DFT results

Y3Pt2AgIn3 (P-62m), (10-10) surface, 13.3 Å film | HSE06 | density of states within about 0.2 eV of the Fermi level: 0.501 states/eV per atom
VOF2 (Imm2) | LDA+U | net moment: 0.2 μB/atom
CaPb$_{4}$S$_{5}$ (I4/m, #87), neutral Pb vacancy ($\mathrm{V_{Pb}}$), 30-atom supercell, referenced to the pure elements | N12 (remark: doubtful: it includes the strain energy of another functional's geometry) | defect formation energy: 2.6 eV
CsPdO$_{6}$I (P312, #149), neutral O vacancy ($\mathrm{V_{O}}$), 27-atom supercell, referenced to the pure elements | HSE06 (remark: doubtful: it includes the strain energy of another functional's geometry) | defect formation energy: 1.9 eV